Simulation summary

1. SnO/antimonene heterobilayer: r²SCAN+rVV10 binding energy 11.1 meV/Å², spacing 3.90 Å, interface dipole -0.0854 eV
2. Ni$_{3}$S$_{2}$(10-11)/Sr$_{3}$P$_{4}$(110): r²SCAN+rVV10 shortest distance across 2.19 Å, interface dipole 1.82 eV
3. TiGa$_{3}$(101)/TaO$_{2}$(100): r²SCAN+rVV10 work of separation 1.87 J/m², shortest distance across 2.02 Å, contact potential -0.233 eV
4. SrO(100)/KPrO$_{2}$(0001), fit 2: r²SCAN+rVV10 work of separation 0.264 J/m², shortest distance across 2.75 Å, interface dipole 0.675 eV
5. rhombohedral Al$_{2}$O$_{3}$(0001)/Ge$_{2}$As$_{2}$Te$_{5}$(0001): r²SCAN+rVV10 work of separation 0.496 J/m², shortest distance across 2.92 Å, interface dipole 0.902 eV
6. Cmcm NbB(001) on P-1 Ca2V2O7(001): r²SCAN+rVV10 (remark: this method failed a lab check: work of separation) work of separation 2.02 J/m²
7. Tl(0001) on top of YPO$_{4}$(100) (zircon type): r²SCAN+rVV10 spacing 2.38 Å
8. Fm-3m Ir2P(110) on R-3m Ba3V2O8(01-12): r²SCAN+rVV10 with HSE06 band edges (remark: this method failed a lab check: a barrier's change between two metals on one substrate) electron barrier 1.75 eV, hole barrier 3.60 eV
9. tetragonal GeO$_{2}$(101) on top of ZnCN$_{2}$(100): r²SCAN+rVV10 with HSE06 band edges valence offset (film less substrate) -0.150 eV, conduction offset (film less substrate) -1.32 eV
10. ZrNI/HfSeS heterobilayer: HSE06 with r²SCAN's spin-orbit shift calculated lower sheet's gap 1.41 eV, calculated upper sheet's gap 1.17 eV
11. Xe(100) on top of CuScO$_{2}$(10-10): r²SCAN+rVV10 with HSE06 band edges valence offset (film less substrate) -2.36 eV, conduction offset (film less substrate) 0.952 eV
12. Zr(10-10)/YVO$_{4}$(110): r²SCAN+rVV10 shortest distance across 2.07 Å, interface dipole -1.03 eV
13. BiOCl on Sb2Te3: r²SCAN+rVV10 with HSE06 band edges electron barrier from the lower sheet into the upper -0.213 eV
14. Li(110)/TaTe$_{2}$(20-1): r²SCAN+rVV10 work of separation 1.37 J/m², shortest distance across 2.59 Å, contact potential -1.67 eV
15. Hf(0001) contact on Dy$_{2}$O$_{3}$(110): r²SCAN+rVV10 with HSE06 band edges (remark: this method failed a lab check: a barrier's change between two metals on one substrate; 4f levels left out) electron barrier 1.11 eV, hole barrier 4.38 eV
16. Pd$_{3}$Sn(100) contact on Ba$_{2}$SnO$_{4}$(001): r²SCAN+rVV10 with HSE06 band edges (remark: this method failed a lab check: a barrier's change between two metals on one substrate) electron barrier 2.05 eV, hole barrier 2.37 eV
17. RbO(011) on top of BaTe$_{3}$(101): r²SCAN+rVV10 with HSE06 band edges valence offset (film less substrate) 0.326 eV, conduction offset (film less substrate) 2.44 eV
18. PdTe(10-10)/Cu(110): r²SCAN+rVV10 work of separation 1.78 J/m², shortest distance across 2.44 Å, contact potential 0.434 eV
19. ZnSe(110) on top of ThSe$_{2}$(001): r²SCAN+rVV10 with HSE06 band edges valence offset (film less substrate) -0.734 eV, conduction offset (film less substrate) 0.556 eV
20. SrBi$_{2}$O$_{4}$(100)/InAs(110): r²SCAN+rVV10 work of separation 0.451 J/m², shortest distance across 2.28 Å, interface dipole -1.88 eV
21. MgO$_{2}$H$_{2}$(0001) on top of Sr$_{2}$Ge(100): r²SCAN+rVV10 with HSE06 band edges valence offset (film less substrate) -5.28 eV, conduction offset (film less substrate) 0.480 eV
22. Cmcm TaB(111) on R-3m Sb2Te2Se(0001): r²SCAN+rVV10 (remark: this method failed a lab check: work of separation) work of separation 1.34 J/m²
23. InSe(0001) (P6$_{3}$/mmc)/CaS(100): r²SCAN+rVV10 work of separation 0.270 J/m², shortest distance across 3.43 Å, interface dipole 0.172 eV
24. F-43m CdS(110) on P4/nmm AgLaOS(102): r²SCAN+rVV10 work of separation 0.805 J/m², shortest distance across 2.25 Å, interface dipole 0.971 eV